DFT results

amorphous oxide with a metal composition of In:Ga:Zn = 5:1:3, O atom (neighbours Zn at 1.99 Å (which has 5 O), In at 2.16 Å (5 O), In at 2.18 Å (6 O), In at 2.28 Å (5 O)), no defects, quench #3, broadening = 1 eV, energy calibrated to expt. ZnO peak / LAK with a full core hole on r2SCAN geometries (remark: such values missed their lab check; a learned potential made the glass) / onset of the O K-edge absorption (where the cross-section reaches 0.25 Mb): 531.41 eV / centroid of the O K-edge absorption (over 528 to 548 eV): 538.38 eV / peak energy of the O K-edge absorption (1st of 3 peaks): 532.7 eV / peak energy of the O K-edge absorption (2nd of 3 peaks): 534.9 eV / peak energy of the O K-edge absorption (3rd of 3 peaks): 538.5 eV
cubic Ir (iridium) (Fm-3m, #225), point defect Hf_Ir / RPBE on r2SCAN geometries (remark: not checked against measurements) / solution energy (against bulk Hf): -2.42 eV